Calculated properties

Ru(cymene)(chd) adsorbed on Ru(0001) precovered with 5.0 O per nm², 1.59 nm² cell, chd: 1,3-cyclohexadiene, cymene: p-cymene by rev-vdW-DF2 (remark: this method missed its lab check on clean surfaces) -> E_ads (negative if bound) -1.48 eV, ΔΔE_ads vs. clean surface (positive = weaker binding) 0.35 eV
(101)-oriented α-cristobalite SiO2 with a single-silanol surface concentration of 4.9 × 10¹⁴ cm⁻², Al atom (bonded to 2 C and Cl, and to O of the surface) of intact adsorbed [AlMe2Cl]2, coverage 0.61 per nm² by r²SCAN ΔSCF on r²SCAN+rVV10 geometries (remark: its lab check passed, but had no case like this; partly dissociated, with a bond stretched by over 18%; its calibration, in a metal, may not carry over) -> Al 2p3/2 core-level binding energy (CLBE, from the surface's pre-adsorption vacuum level, aligned to one measured peak) 79.48 eV
zinc-blende GaAs (space group F-43m), Mg on Ga's site next to interstitial Li, charge 0, atom: As with 3 Ga at 2.45 to 2.46 Å, 1 Li at 2.48 Å and 1 Mg at 2.60 Å, 2.5 Å from the defect by DFT (r2SCAN) -> ground-state Bader charge of As -1.08 e, Bader charge difference Δq of As (defective minus pristine crystal) -0.41 e
initially bare NbN(100) in which 1.3 N per nm² have been substituted by O, reaction N(surface) + 1/2 O2(g) → O(surface) + 1/2 N2(g), 0.78 nm² cell by rev-vdW-DF2//r²SCAN+rVV10 (remark: not checked against measurements; a rebuilt layer, which a real surface needn't reach) -> mean reaction energy between zero coverage and this coverage -1.46 eV
amorphous In-Zn-O with In:Zn = 2:1, In atom (bonded to 5 O at 2.08 to 2.29 Å), defect-free, quenched sample 4 by DFT (r2SCAN) (remark: such values missed their lab check, which had only other elements; a learned potential made the glass) -> ¹¹⁵In quadrupolar coupling constant C_Q -278 MHz, EFG asymmetry parameter η 0.62
surface step NH2* + O* → NH* + OH* on the (100) face of iridium by r²SCAN+rVV10//rev-vdW-DF2 (remark: the same calculation in rev-vdW-DF2 missed its lab check; a lower minimum lies just before the saddle) -> activation barrier from reactants adsorbed at infinite separation 0.30 eV
F adsorbed on clean Rh(100), coverage 10.5 nm⁻², reaction HF(g) → F(surface) + 1/2 H2(g), 1.15 nm² cell by rev-vdW-DF2//r²SCAN+rVV10 (remark: r2SCAN+rVV10 missed its lab check) -> mean reaction energy between zero coverage and this coverage 0.07 eV
180° domain wall on (010) in ferroelectric orthorhombic Pca2_1 HfO2 with Y substituted for Hf at the wall, with the tetragonal pattern kept and the polar layers in register, at +1% biaxial strain across the polar axis, charge -1, defect at (0, 0, 0) of the non-polar parent's cell, one defect per 53 Å² of wall by r²SCAN on r²SCAN+rVV10 geometries (remark: not checked against measurements; uncorrected for its images' field, which can attract the wall) -> trapping energy of the defect at the domain wall, positive if attractive 0.015 eV, defect energy offset between the two domains, magnitude 0.000 eV
the gas-phase protolysis AlF3 + CH3C(O)OH → Al(CH3C(O)O)F2 + HF by ωB97X-D3(BJ) -> activation entropy at 298 K and 1 bar relative to the separated reactants on the singlet surface -161.7 J/(mol K), ZPE(TS) − ΣZPE(isolated reactants) for the singlet path -0.1 kJ mol⁻¹
monoclinic ZrO2 (space group P21/c), Rh-on-Zr substitution, charge -2, spin 1/2, about C1 symmetry, nucleus: O with 2 Zr at 2.00 to 2.11 Å and 1 Rh at 2.15 Å, 2.15 Å from the atom with the most spin by r²SCAN on HSE06 geometries (remark: this charge is never the stable one) -> electric quadrupole interaction constant eQV_zz/h of O-17 -2.99 MHz, Voronoi spin population of the atom 0.017 electrons
formation of OH* and H* from H2O* on the Mo(110) slab with EtCp preadsorbed at a surface density of 2.3 nm⁻², 1.75 nm² cell by optB88-vdW//rev-vdW-DF2 (remark: the same calculation in rev-vdW-DF2 missed its lab check on clean surfaces' barriers; the clean surface's cell may differ in width) -> change in apparent activation energy relative to the clean surface, both measured from the gas phase 0.22 eV
amorphous SiOCN containing 11 atomic percent hydrogen (modeled as Si40O40N18C10H14), reaction Si-O + CH3OH → Si-OCH3 + H-O of one molecule with one Si-O bond, at one 1.62 Å bond picked as typical, with the attacked Si bonded to 2 O and 2 N, and the leaving O to 2 Si at an angle of 130° to the bond by r²SCAN on r²SCAN+rVV10 geometries (remark: not checked against measurements; the glass is a bond-switching model) -> relative energy ΔE of the reactant complex (free gas + empty glass = 0) 0.17 eV